First-principles data

1. monoclinic Mn2VMoO8 in No. 12: PBE+U unit cell dimension a 10.27 Å, lattice parameter b 9.123 Å, lattice parameter c 7.319 Å, conventional unit cell angle β 106.7 °
2. Pt2SSe3 in P3m1, -1.2% uniaxial strain along [11-20]: PBE+D3(BJ) unit cell dimension a 3.724 Å, lattice parameter c 9.600 Å, density 9.571 g/cm3, average nearest-neighbor distance 2.483 Å, shortest Pt–neighbor distance in the first coordination shell 2.436 Å, maximum distance from Pt to its first-shell neighbors 2.517 Å
3. MgNiZn in Imma, at 12 GPa: DFT (PBEsol) unit cell dimension a 4.757 Å, lattice parameter b 4.911 Å, lattice parameter c 6.587 Å, density 6.404 g/cm3, average nearest-neighbor distance 2.487 Å, shortest Ni–neighbor distance in the first coordination shell 2.373 Å
4. Cs2Au2Br3Cl3 in Fmm2, -3.6% biaxial strain in the (100) plane: DFT (PBE) unit cell dimension a 11.33 Å, lattice parameter b 11.27 Å, lattice parameter c 10.49 Å, density 4.984 g/cm3
5. orthorhombic AuBiH4 in No. 65: PBE+D3(BJ) unit cell dimension a 6.550 Å, lattice parameter b 7.303 Å, lattice parameter c 3.172 Å, density 8.973 g/cm3, average nearest-neighbor distance 1.871 Å, shortest Bi–neighbor distance in the first coordination shell 2.173 Å
6. trigonal Mg5ZnO6 in No. 157, under 5 GPa pressure: DFT (PBEsol) unit cell dimension a 5.650 Å, lattice parameter c 4.945 Å, density 3.437 g/cm3, average nearest-neighbor distance 1.946 Å, shortest Zn–neighbor distance in the first coordination shell 1.961 Å, maximum distance from Zn to its first-shell neighbors 1.981 Å
7. hexagonal Gd3RuIr in No. 176: PBE+U unit cell dimension a 7.718 Å, lattice parameter c 4.758 Å
8. trigonal TaNbCN in No. 156, +1.2% isotropic strain within the (0001) plane: DFT (PBE) unit cell dimension a 3.306 Å, lattice parameter c 5.817 Å, density 9.043 g/cm3, average nearest-neighbor distance 2.044 Å, shortest C–neighbor distance in the first coordination shell 2.039 Å, maximum distance from C to its first-shell neighbors 2.098 Å
9. Cs4BiTaCl12 in R-3m: DFT (PBE) unit cell dimension a 7.774 Å, density 3.323 g/cm3, average nearest-neighbor distance 2.770 Å, shortest Ta–neighbor distance in the first coordination shell 2.375 Å, maximum distance from Ta to its first-shell neighbors 2.375 Å
10. CoI2, two-dimensional (2D) nanosheet: DFT (PBEsol) unit cell dimension a 3.785 Å, average nearest-neighbor distance 2.608 Å, z_max − z_min of the atomic positions 2.847 Å
11. tetragonal Ca2TiVO6 in No. 123, under 4.5 GPa pressure: DFT (PBEsol) unit cell dimension a 3.769 Å, lattice parameter c 7.556 Å, density 4.254 g/cm3, average nearest-neighbor distance 2.034 Å, shortest Ti–neighbor distance in the first coordination shell 1.884 Å, maximum distance from Ti to its first-shell neighbors 1.917 Å
12. rhombohedral KLiTa2O6 in No. 146: DFT (PBEsol) unit cell dimension a 5.542 Å, lattice parameter c 13.89 Å, density 6.795 g/cm3, average nearest-neighbor distance 2.018 Å